Simulation summary

tetragonal PtAuAgZn (110) (P4mm), 8.1 Å film; HSEsol+SOC; work function: 4.76 eV